Zr4Ru (I4/m, tetragonal) by DFT (r2SCAN) → cell length a 7.910 Å, c 3.312 Å, ρ 7.469 g/cm^3, mean distance to the closest neighbouring atom 2.823 Å
TaNbW2 (Fm-3m, cubic) by DFT (r2SCAN) → cell length a 6.459 Å, ρ 15.81 g/cm^3, mean distance to the closest neighbouring atom 2.797 Å